DFT results

When Cr on Hf's site in monoclinic HfO2 (P21/c) (charge -1, spin 3/2, about C1 symmetry, nucleus: Hf with 7 O at 2.04 to 2.27 Å, 3.29 Å from the atom with the most spin) is calculated with r2SCAN on HSE06 geometries (remark: hardly checked against measurements for such a metal; the isotropic part lacks core polarization), the ¹⁷⁷Hf Fermi contact hyperfine interaction is 4.03 MHz and the ¹⁷⁷Hf anisotropic hyperfine parameter b (A∥ = a + 2b) is 0.20 MHz.